Simulation summary

Within PBEsol on HSE06 geometries, a complex of a niobium substitutional on hafnium and a strontium substitutional on hafnium in monoclinic hafnia (P2_1/c) (charge 0, spin 1/2, about C1 symmetry, nucleus: Nb with 7 O at 1.83 to 2.27 Å, part of the defect, 3.87 Å from the atom with the most spin) (remark: not checked against measurements; this charge is never the stable one) is found to have a ⁹³Nb NQCC of 85.1 MHz. Within DD-PBE0 on HSE06 geometries, a niobium substitutional on magnesium in MgO (magnesia) (charge +1, spin 1, about D4h symmetry, nucleus: Nb with 6 O at 2.11 to 2.18 Å, part of the defect and with the most spin) (remark: not checked against measurements) is found to have a ⁹³Nb NQCC of 57.3 MHz.